DFT results

With r²SCAN+rVV10, we obtain for Zr-doped CaTiO<sub>3</sub> perovskite (5 Zr replacing Ti per 8 f.u.) (one quasi-random cell, stress-free, space group P1, pseudocubic axes a ≤ b ≤ c) (remark: this method missed its lab check; the cell is polar, so this may be a frozen ferroelectric's response) a soft-mode share of the ionic permittivity along c of 0.09.

Calculations on perovskite-structured BaTiO<sub>3</sub> with 1 vacancy on the Ba sublattice and 1 on the O sublattice per 8 f.u. (lowest arrangement found, stress-free, space group Cm, pseudocubic axes a ≤ b ≤ c) with LDA (remark: the same calculation in r2SCAN+rVV10 missed its lab check; the cell is polar, so this may be a frozen ferroelectric's response) yield a soft-mode share of the ionic permittivity along c of 0.22.